Computed values

When the (110) surface of Hf3CN2 (space group I4/mmm) (6.9 Å film) is calculated with DFT-r2SCAN, the work function φ is 2.51 eV. We ran LDA (VWN) on WC-type NbN and found that its density of states N(E) averaged over approximately E$_F$ ± 0.4 eV is 0.137 states/eV per atom. We ran PET-MAD-S 1.6 (machine-learned potential) on InAl$_2$PAs$_2$ (space group I-4m2, no. 119) and found that its average volume per atom is 23.8 Å3/atom. We ran CHGNet 0.3.0 (machine-learned potential) on FeCo$_3$ (space group P4/mmm, no. 123) and found that its average volume per atom is 10.9 Å3/atom. When FePtNi2 (space group Cmmm) is calculated with DFT-r2SCAN, the density of states N(E) averaged over approximately E$_F$ ± 0.4 eV is 0.749 states/eV per atom, the spin polarisation of the electronic states near the Fermi level is -57.63 % and the largest local magnetic moment (spin contribution) is 3.203 Bohr magnetons. We ran WC on a neutral H interstitial in PdTeSe (space group P3m1) (27-atom cell, from the pure elements) (remark: doubtful: it includes the strain energy of another functional's geometry) and found that its ΔE$_f$ is 0.46 eV. We ran PET-OMat-S (machine-learned potential) on a (100)-oriented PdNiGe$_2$ surface (space group Pmn2$_1$, no. 31) (film 5.3 angstroms in thickness) and found that its surface energy σ is 1.04 J m-2. We ran DFT-PBEsol on a (010)-oriented In$_2$AuSb$_3$ surface (space group Imm2, no. 44) (film 20.9 angstroms in thickness) and found that its work function φ is 4.73 eV. We ran DFT-PBEsol on a neutral vacant Cd site (VCd) (site 1 of 2) in Li$_4$Cd$_2$SiGeO$_8$ (space group Pm, no. 6) (cell size N$_{atoms}$ = 32) and found that its total magnetization of the cell is 2 Bohr magnetons and its largest local magnetic moment (spin contribution) is 0.297 Bohr magnetons. As measured, NiSi (Pnma) has a work function of 4.82 eV. We ran DFT-PBEsol on the (010) surface of NiSi (space group Pmmn) (8.2 Å film) and found that its work function φ is 4.92 eV. We ran DFT (LDA) on Li$_2$AgPd (space group Fm-3m, no. 225) and found that its formation energy from the elements is -0.31 eV/atom. In experiments on Li (Im-3m), the vacancy formation energy is 0.48 eV (high end of differing experimental values). We ran WC on a neutral vacancy (VLi) in Li (space group Im-3m, no. 229) (supercell size: 54 atoms, reference: pure elements) and found that its ΔE$_f$ is 0.58 eV.